{"formula": "Sb₂Te₃", "case": "Sb primary knock-on atom (PKA), tetradymite, 6 × Te coordination, 140-atom box at 0 K, r2SCAN+rVV10 equilibrium lattice, recoil about 3° off [101̄0] and 42° off a bond, impact parameter 2.1 Å to the Te atom 2.4 Å downstream, one 9.95 eV trajectory", "xc": "DFT (r2SCAN)", "remark": "not checked against measurements", "excess energy of the relaxed damaged cell over the undamaged cell [eV]": 1.12}
{"formula": "MoSi₂", "sg": "I4/mmm", "case": "one S atom captured by the Mo monovacancy, S coordinated by 5 Si, vacancy formation energy included, S from H₂S releasing H₂, removed Mo referenced to elemental Mo", "xc": "PBEsol on rescaled r2SCAN geometries", "remark": "not checked against measurements; vacancy energies converge slowly with the cell's size in this crystal", "solution energy E_sol excluding zero-point energy [eV]": 5.35, "ZPE-corrected solution energy (ZPE from r2SCAN) [eV]": 5.26}
{"formula": "the intermediate in the aqueous cleavage of the Si-O bond of SiH(SiH3)2-OH (a cluster model of silicon) by F⁻", "case": "3 further explicit waters, etchant at 1 mol/L, associative path; at this point: adduct", "xc": "ωB97M-V/SMD//B3LYP-D4", "Wiberg index of the scissile Si–O bond to the leaving group": 0.53, "Si-F Wiberg bond order (new bond)": 0.31}
{"formula": "gaseous RuOF4", "case": "name: tetrafluorooxoruthenium", "xc": "G0W0@ωB97X-D3(BJ)//ωB97X-D3(BJ)", "remark": "not checked against measurements", "binding energy of occupied level 7 counted down from the HOMO, degenerate levels counted once [eV]": 18.3, "binding energy of occupied level 8 counted down from the HOMO, degenerate levels counted once [eV]": 18.4, "binding energy of occupied level 9 counted down from the HOMO, degenerate levels counted once [eV]": 19.0, "binding energy of occupied level 10 counted down from the HOMO, degenerate levels counted once [eV]": 19.3, "binding energy of occupied level 11 counted down from the HOMO, degenerate levels counted once [eV]": 32.6, "binding energy of occupied level 12 counted down from the HOMO, degenerate levels counted once [eV]": 36.6}
{"formula": "amorphous In-Ga-Zn-O (In:Ga:Zn = 4:1:1)", "case": "In atom (with a share of the trapped electrons; neighbours O at 2.05, 2.12 and 2.18 Å; nearest metal In at 2.81 Å; 3.8 Å from the defect) at interstitial H (charge -1; as a hydroxyl; nearest metals In at 2.6 Å, In at 2.6 Å, In at 2.7 Å, Ga at 3.1 Å and In at 3.1 Å)", "xc": "r2SCAN ΔSCF", "remark": "not checked against measurements; a learned potential made the glass; metals trap two of the electrons, and in HSE06 such forms are almost never as stable as charge +1; includes a lasting rearrangement of the glass; without the cell's charged background, about 0.2 eV higher per unit of positive charge", "In 3d chemical shift in binding energy, referenced to the average of all In sites in the defect-free film [eV]": 0.06}
{"formula": "bare (110) surface of NiAl", "case": "ordered monolayer of the sulfonic acid C4H10O3S (R-SO3H → RSO3* + ½ H2, R = butyl), molecular coverage 4.33 nm⁻², 1 per periodic cell", "xc": "rev-vdW-DF2", "remark": "not checked against measurements", "average reaction energy per adsorbate (uncoated surface and gas as reference, negative = favourable) [eV]": -2.08, "grafting energy per unit area from the vapour onto the ungrafted surface (negative = favourable) [eV/nm²]": -9.0, "surface work function prior to functionalisation [eV]": 4.97}
{"formula": "bond cleavage in TiBr₄* giving TiBr₃* + Br* on Si-terminated C54-TiSi₂(111) after preadsorption of 5.9 I atoms nm⁻²", "case": "1.36 nm² surface supercell", "xc": "rev-vdW-DF2", "remark": "this method missed its lab check on clean surfaces' barriers; the layer has a lower arrangement that the search missed; the layer rearranges into a higher form than its reference, and a lower one may exist; any barrier to entering the layer is left out; only an estimate, as no saddle converged", "transition-state energy relative to the gas-phase reactant [eV]": -0.19}
{"formula": "hydroxylated α-Al2O3(0001), with 15.3 bridging OH per nm²", "case": "reaction O-H* + O-Mg(OH)* → (O)2Mg* + H2O (condensation; following O-H* + MgCp2 → O-Mg(C5H5)* + CpH and then O-Mg(C5H5)* + H2O → O-Mg(OH)* + CpH; the grafted Mg is bonded to one O and two OH of the surface), 1.37 nm² cell", "xc": "HSE06-D3(BJ)//r2SCAN+rVV10", "remark": "not checked against measurements", "reaction barrier [eV]": 0.30, "ΔE‡_rev (adsorbed products → TS) [eV]": 0.02, "largest energy rise from any state to any later state along the reaction coordinate, including product desorption [eV]": 1.30}
{"formula": "gaseous BCl2(NMe2)", "case": "name: dichloro(dimethylamino)borane", "xc": "binary-encounter-Bethe (BEB) theory on G0W0 levels//ωB97X-D3(BJ)", "remark": "not checked against measurements", "kiz (Maxwellian, Te = 2 eV) [m³/s]": 3e-16, "kiz (Maxwellian, Te = 3 eV) [m³/s]": 2.8e-15, "kiz (Maxwellian, Te = 5 eV) [m³/s]": 2e-14, "kiz (Maxwellian, Te = 10 eV) [m³/s]": 1.1e-13}
{"formula": "monoclinic ZrO2", "sg": "P21/c", "case": "Se on O's site, charge +3, spin 1/2, on the O site with 3 Zr at a mean 2.09 Å, about C1 symmetry, nucleus: Se with 2 O at 1.90 to 2.04 Å and 4 Zr at 2.58 to 3.03 Å, part of the defect and with the most spin", "xc": "PBEsol on HSE06 geometries", "remark": "this charge is never the stable one; the isotropic part lacks core polarization; in a test radical the isotropic part was over 25% off the all-electron value", "⁷⁷Se isotropic hyperfine constant a_iso [MHz]": 737, "⁷⁷Se dipolar hyperfine constant T (A∥ = A_iso + 2T) [MHz]": 240}
{"formula": "fluorinated β-Ga₂O₃(010), θ(F) = 11.6 nm⁻²", "case": "ligand transfer F* + SiF3Cl → Cl* + SiF4, which hands Cl to a top Ga atom (originally bonded to 3 F and 2 O), surface unit cell of 1.37 nm²", "xc": "HSE06-D3(BJ)//r2SCAN+rVV10", "remark": "not checked against measurements; the ligand ends on another atom; the surface is metastable, as it has a lower form", "ΔEr from the lowest-energy bound state found to the separated products [eV]": 0.52}
{"formula": "rutile GeO₂", "sg": "P4₂/mnm", "case": "Os dopant on a Ge site, total magnetic moment 2 μB for q = 0 and 1 μB for q = -1", "xc": "hybrid DFT (HSE06)", "remark": "such values missed their lab check", "emission FWHM at 0 K for hole capture in charge state -1 [eV]": 0.58}